At the r²SCAN level, NTa [#187] (WC-type structure, under a constant hydrostatic tension of 2 GPa, in tension along [0001], other stresses relaxed, stress and strain counted from the hydrostatic state) (remark: not checked against measurements; approximate; only a few wavevectors were tested) shows an ideal strength (true stress, limited by phonon instability) of 86.0 GPa and a tensile engineering strain at first instability of 15.0 %.
At the r²SCAN level, Si2W [#139] (C11b structure, in hydrostatic tension) (remark: not checked against measurements; approximate; only a few wavevectors were tested) shows an ideal strength (true stress, limited by phonon instability) of 33.2 GPa and a mean linear engineering strain at the first instability of 9.0 %.
According to r²SCAN, Ta [#229] (in shear on (112) along [-1-11], other stresses relaxed) (remark: not checked against measurements; approximate; only a few wavevectors were tested) has an ideal strength (true stress, limited by phonon instability) of 5.99 GPa and an engineering shear strain γ at first instability of 15.9 %.
According to r²SCAN, Cu [#225] (under a constant hydrostatic pressure of 8 GPa, in tension along [100], other stresses relaxed, stress and strain counted from the hydrostatic state) (remark: not checked against measurements; approximate; only a few wavevectors were tested) has a critical true stress σc (elastic instability occurs first) of 11.0 GPa and a tensile engineering strain at first instability of 8.9 %.
At the r²SCAN level, CoSi2 [#225] (fluorite-type structure, under a constant hydrostatic pressure of 4 GPa, in tension along [100], other stresses relaxed, stress and strain counted from the hydrostatic state) (remark: not checked against measurements; run without spin, though a magnetic state lies lower at the highest stress; approximate; only a few wavevectors were tested) shows an ideal strength (true stress, limited by phonon instability) of 14.5 GPa and a tensile engineering strain at first instability of 13.0 %.
According to r²SCAN, NTi [#225] (under a constant hydrostatic pressure of 8 GPa, in tension along [100], other stresses relaxed, stress and strain counted from the hydrostatic state) (remark: not checked against measurements; approximate; only a few wavevectors were tested) has an ideal strength (true stress, limited by phonon instability) of 34.4 GPa and a tensile engineering strain at first instability of 8.7 %.